Crystal; Symmetry; Case; Method; Result
La2MoO6; Ccce; (131) surface; r2SCAN; surface energy 0.60 J/m2
Cu2 Fe2 S5 W1; P-1; -; r²SCAN+rVV10; formation energy -0.53 eV/atom
Be1 F6 Mn1; C2; -; r2SCAN; "largest atomic moment 2.31 μB; magnetisation 0.00 T; lead of parallel spins over the best other order -1 meV per magnetic atom"
Co4 Ge3 Mg3; P21/m; -; r2SCAN; "density 6.09 g/cm³; energy above competing phases 53 meV/atom; cohesive energy 3.70 eV/atom; states at Fermi level 0.54 per eV per atom"
Ge1 Rh2 Sn6; P-3m1; -; r2SCAN; "energy above competing phases 21 meV/atom; states at Fermi level 0.28 per eV per atom"
F1 Sb2 W1; P-3; -; r²SCAN+rVV10; formation energy -0.74 eV/atom
As6 Ge3 S1; C2/m; -; r²SCAN+rVV10; formation energy -0.10 eV/atom
Be1 Mn2; I4/mcm; -; PBEsol; magnetic moment 0.00 μB/atom